SevenNet-0 (machine-learned potential) gives TiTaCr2C2 [P4mm] an elastic stiffness c44 of 69.79 GPa.
r²SCANh predicts that InN4Y3 [Cmmm] has a calculated electronic band gap of 1.91 eV.
DFT (PBEsol) gives Al7Co [P2/m] (+1.5% isotropic strain within the (001) plane) a volume per atom of 15.1 Å^3/atom.
In the lab, NTi (Fm-3m) shows a C44 of 163 GPa (cubic), a Poisson's ratio of 0.25, a longitudinal speed of sound of 9.4 km/s (Brillouin scattering), a transverse speed of sound of 5.72 km/s (Brillouin scattering) and a Debye temperature of 650 K. DFT (PBE) gives rock salt NTi [Fm-3m] an elastic stiffness c44 of 159.9 GPa, a VRH Poisson's ratio of 0.230, a longitudinal wave velocity of the polycrystalline aggregate of 9.870 km/s, a speed of sound (shear waves, polycrystal) of 5.848 km/s and a ΘD (elastic) of 907.7 K.
SevenNet-0 (machine-learned potential) predicts that CCrNZr [R3m] (-1.5% isotropic strain within the (0001) plane) (remark: not the ground state) has a strain energy Es of 5.794 meV/atom and a half-trace of the in-plane stress tensor (compression negative) of -5.811 GPa.
HSE06@PBE gives CdHf2O6Zn [R3] a calculated minimum direct band gap of 5.238 eV.
PW91 predicts that K2CuMnF6 [Fm-3m] (remark: doubtful: it includes the strain energy of another functional's geometry) has a formation energy from the elements of -2.40 eV atom⁻¹.
DFT (PBEsol) gives thortveitite-type Cd2O7V2 a me* of 1.45 m₀.
rev-vdW-DF2 gives AsIPb2 [Amm2] (pressurized to 3 GPa) a maximum distance from Pb to its first-shell neighbors of 3.227 Å and a (V − V0)/V0 of -8.697 %.
DFT (PBE) gives InGa5P4 [R3m] a formation energy from the elements of -0.32 eV atom⁻¹.
DFT (PBE) gives an isolated sheet of S2Se2TaW (in-plane uniaxial ε = -1.6%, ⊥ shortest lattice translation) (remark: doubtful) an E_vac − EF of 5.50 eV.
DFT (PBE) predicts that C11Si [Cm] (remark: without LO-TO splitting) has a top zone-centre optical mode of 1264 cm^-1.
In experiments on WN (phase not stated), the density is 15.94 g/cm³. DFT (PBE) gives WN [P63mc] a lattice constant a of 2.916 Å, a unit-cell edge length c of 6.444 Å, a density ρ of 13.85 g/cc and a ⟨dNN⟩ of 2.002 Å.
DFT (PBEsol) gives MoN2V [P4/mmm] (pressurized to 2.5 GPa) a lattice constant a of 2.966 Å, a unit-cell edge length c of 4.174 Å, a density ρ of 7.912 g/cc and a ⟨dNN⟩ of 2.087 Å.
DFT-LDA gives Sn2Si3 [Cm] (-1% biaxial strain in the (001) plane) a volume per atom of 24.8 Å^3/atom.
PET-OMat-S (machine-learned potential) predicts that Na4CrPtF12 [R-3m] has a volume per atom of 14.0 Å^3/atom.
DFT (PBE) predicts that GaAlAsSb [Pmm2] (-3% biaxial strain in the (001) plane) has a strain energy Es of 14.65 meV/atom and a half-trace of the in-plane stress tensor (compression negative) of -2.994 GPa.
PW91 gives Co4NiSi10 [I4/m] (remark: doubtful: it includes the strain energy of another functional's geometry) a formation energy from the elements of -0.42 eV atom⁻¹.
DFT (r2SCAN) gives As2Cu2Sr [P-3m1] (ε_biax = +2.4% in the (0001) plane, all other strains zero) a ⟨dNN⟩ of 2.558 Å, a shortest Cu–X distance (X in the first shell) of 2.403 Å and a maximum distance from Cu to its first-shell neighbors of 2.488 Å.
DFT (PBE) predicts that N4TiW2Zr [Pmm2] has a calculated electronic band gap of 0.00 eV.
MACE-MPA-0 (machine-learned potential) predicts that CoRu3Si8 [Cmmm] (remark: doubtful: it relaxed to a cell whose proportions differ from the given one's by over 8%) has a modulus of rigidity (Hill average) of 55.11 GPa and an isotropic Young's modulus in the Voigt–Reuss–Hill (VRH) scheme of 148.1 GPa.
DFT (PBE) gives Se4VW [Cmmm] a volume per atom of 21.3 Å^3/atom.
DFT (PBEsol) gives BaCd2S3 [Cmmm] a lattice constant a of 5.212 Å, a b of 15.12 Å, a unit-cell edge length c of 4.145 Å, a density ρ of 4.661 g/cc, a ⟨dNN⟩ of 2.634 Å and a shortest Ba–X distance (X in the first shell) of 3.257 Å.
In experiments on RbBr (rock salt, Fm-3m) at ambient pressure, the band gap is 7.2 eV (mostly low-temperature values). PBE+SOC predicts that rock-salt RbBr [Fm-3m] (at 3 GPa) has a calculated minimum direct band gap of 4.459 eV.